Simulation summary

| Crystal | Symmetry | Case | Functional | Result |
|---|---|---|---|---|
| Er1 Pd1 Tl1 | P-62m, no. 189 | - | r2SCAN | B0 96 GPa |
| FeIr4 | I4/m | - | r2SCAN+rVV10 | B0 331 GPa |
| Mg3HgO4 | Pmn21 | (010) surface | the study of adsorption in HSE06+D4 (starting from r2SCAN's structures) | adsorption energy ΔE_H calculated with HSE06+D4 -1.024 eV |
| Hf7Zn6 | I4/mmm | - | r2SCAN | B0 123 GPa |
| L12 NbZn3 | Pm-3m | (310) surface | PBEsol | work function Φ 4.05 eV |
| Al1 In1 Se4 Sr1 | P4/nbm, no. 125 | - | r2SCAN+rVV10, without spin-orbit coupling, over all directions | conduction-band effective mass 0.29 mₑ |
| Al2 In1 N3 | P63mc, no. 186 | - | HSE06 | calculated smallest direct band-gap energy Eg,dir 2.47 eV |
| Ge4 La2 Zr3 | P21/c, no. 14 | - | r2SCAN | net spin moment 0.10 μB/atom |